- orthorhombic SrPtCuAl5 (No. 44): r²SCAN formation energy -0.6 eV/atom
- monoclinic ordered InTe0.5Se0.5 (No. 8), nanosheet, number of layers: 1: HISS calculated band gap 2.3 eV